We ran r2SCAN meta-GGA on a tellurium substitutional on iodine in BaH4O2I2 in C2/c (substitution level 1/8) and found that its net spin moment of the cell is 1 μB and its largest spin moment on one atom is 0.430 μB. We ran PET-MAD-S 1.6 (machine-learned potential) on a neutral missing sulfur atom in SnSTe in I4_1md (24-atom supercell, referenced to the pure elements) (remark: doubtful: the cells may differ in a second way, such as a distortion that only some of them made, so their differences needn't come from the stated change) and found that its formation energy is 1.45 eV. When ordered Ta1.5Nb1.5B4 in P-1 is calculated with HSE03+SOC, the calculated band gap is 0.00 eV. When a zirconium substitutional on bismuth (site 1 of 2) in Ca2Bi2O7 in Imma (substitution level 1/8) is calculated with r2SCAN meta-GGA, the net spin moment of the cell is 1 μB and the largest spin moment on one atom is 0.339 μB. When Sc5GeS5 in C2/m is calculated with DFT (PBEsol), the density of states within about 0.4 eV of the Fermi level is 0.213 states/eV per atom, the shear modulus (Hill average) is 57.36 GPa, the Young's modulus (Hill average) is 140.2 GPa, the highest zone-centre vibration of the computed cell is 320.4 cm⁻¹, the Poisson's ratio (Hill average) is 0.222 and the longitudinal speed of sound in a polycrystal is 6.661 km/s. When PtAu11Sn12Sb12 in R3 is calculated with DFT (PBEsol), the density of states within about 0.4 eV of the Fermi level is 0.482 states/eV per atom. When the (010) surface of Cd4ZnSe2Te3 in Imm2 (4.4 Å film) is calculated with DFT (PBEsol), the surface energy is 0.26 J/m². When BiTeSe4 in P2/m is calculated with HSE06+D3(BJ), the density of states within about 0.2 eV of the Fermi level is 0.447 states/eV per atom. We ran PBEsol+DMFT on Nb3N2 in R-3c and found that its calculated band gap is 0.00 eV. We ran MACE-MPA-0 (machine-learned potential) on the (1 1 0) face of W3Mo4 in C2/m (12.9 Å thick film) and found that its surface energy is 3.20 J/m². When the (0 1 0) face of InGa4AlSb6 in Cm (6.5 Å thick film) is calculated with r2SCAN+D4, the surface energy is 0.58 J/m². We ran HSEsol on the (11-20) surface of rhombohedral NdOF in R-3m (3.9 Å film) and found that its calculated band gap is 4.43 eV. When Cu2SiS3 in Cm is calculated with r2SCAN meta-GGA, the lattice constant a is 6.353 Å, the lattice constant b is 10.91 Å and the lattice constant c is 6.042 Å. We ran PET-OMat-S (machine-learned potential) on the (1 1 0) face of MgFeRhPt in F-43m (6.4 Å thick film) and found that its surface energy is 1.51 J/m². When a (11-20) film of La2PdCuO6 (~8 Å thick, outermost O replaced by Se) is calculated with HSE06 hybrid DFT (remark: doubtful: a missing or small moment may come from starting with too little spin, or none), the work function is 6.58 eV. We ran PET-OMAD-S (machine-learned potential) on ordered Cu2SiTe0.5Se2.5 in P1 and found that its transverse speed of sound in a polycrystal is 2.269 km/s and its elastic Debye temperature is 274.0 K.